With r2SCAN, we obtain for an In atom (bonded to 5 O; to 6 O without the defect; 2.42 Å from the defect) at an O vacancy (charge 0; the missing O was bonded to 2 In and 1 Ga; nearest metals Ga at 1.5 Å, In at 1.8 Å, In at 2.4 Å, Zn at 3.2 Å and Zn at 3.2 Å) in a-InGaZnO4 obtained at a quenching rate of 3 K ps⁻¹ (remark: such values missed their lab check, which had only other elements; a learned potential made the glass) a quadrupole coupling C_Q of ¹¹⁵In of 362 MHz and a field-gradient asymmetry η of 0.26.